Simulation summary

formula	symmetry	case	functional	cell volume per atom [Å3/atom]
MgSnGe2N4	Cm	at 10 GPa	GGA-PBEsol	12.3
LaLuMgO4	#107	-	GGA-PBEsol	12.4